Calculations on LuNbO4 [P21] with DFT-PBE yield an average distance between Lu and its 7 nearest neighbours of 2.254 angstrom.